Crystal  Case  Theory  Remark  log10 of the rate constant from the adsorbed state in s⁻¹ at 400 °C
methylated amorphous SiO₂ with 2.8 Si-CH₃/nm² and 1.4 OH/nm² (model of SiOCH)  reaction O-[C4H12NSi]* + MoCl5 → O-MoCl4* + [C4H12NSi]Cl at a full inhibitor layer of bis(dimethylamino)dimethylsilane (bound by SiMe2(NMe2)2 + H* → SiC4H12N* + C2H7N; 0.7 per nm²), 1.45 nm² slab cell, gas phase at 10 Pa  transition-state theory on HSE06-D3(BJ)//r2SCAN+rVV10  not checked against measurements; its electronic state is in doubt; one patch of a glass that a learned potential made; the adsorbed precursor is ionized, so this holds only at about one per cell; the slab may have a lower form; with estimated vibrations  -9.8